Simulation summary

Calculations on Ir on Ga's site in zinc-blende GaP in F-43m (net spin 0 μB at charge +2 and 1 μB at charge +1) with DD-r2SCAN (remark: such values missed their lab check) yield a classical (Franck-Condon) emission energy for radiative electron capture at charge +2 of 1.92 eV, a vertical photoionization energy for electron emission from charge state +1 of 2.28 eV, an Eem^vert (h⁺ capture, initial q = +1) of 0.07 eV and an optical ionization energy (vertical) for hole detrapping from charge +2 of 0.43 eV.
Calculations on the ligand transfer F* + BCl3 → Cl* + BFCl2, which hands Cl to a top Hf atom (originally bonded to 6 F; already with 1 Cl in place of as many F) on HfF4(100) (1.52 nm² cell) with rev-vdW-DF2//r2SCAN+rVV10 (remark: not checked against measurements) yield a ΔE of the deepest bound state found vs. the separated reactants of -0.51 eV and a reaction energy from the strongest-bound state located to the separated products of 0.56 eV.